Calculated properties

r2SCAN molecular dynamics gives the recoil ejection of H from the surface of H/Si0.5Ge0.5(100)-(2×1) (1 H per dimer atom) + HCl (1.6 nm⁻²) (H atom 0.49 Å below the topmost atom, with 1 H-Ge bond to the surface, 3.315 eV recoil along the outward surface normal, 1.22 nm² cell, 0 K, single trajectory) a peak restoring force on H of 2.70 eV/Å, an upward shift of the hydrogen atom where the force is largest of 0.53 Å, a θ_exit (from the surface normal, as the H comes clear) of 24 degrees, a lateral kinetic energy of the H atom as it clears the surface of 0.04 eV, a slab kinetic energy as the H atom clears the surface of 0.02 eV and a Δr_max of the slab atoms as the ejected H comes clear of 0.03 Å.

r2SCAN molecular dynamics gives the recoil ejection of H from the surface of GaN(10-10) with every top-layer Ga capped by one F and every top-layer N capped by one H (H atom 0.65 Å below the topmost atom, with 1 H-N bond to the surface, 5.469 eV recoil along the outward surface normal, 0.99 nm² cell, 0 K, single trajectory) a peak restoring force on H of 4.96 eV/Å, an upward shift of the hydrogen atom where the force is largest of 0.44 Å, a θ_exit (from the surface normal, as the H comes clear) of 18 degrees, a lateral kinetic energy of the H atom as it clears the surface of 0.02 eV, a slab kinetic energy as the H atom clears the surface of 0.10 eV and a Δr_max of the slab atoms as the ejected H comes clear of 0.07 Å.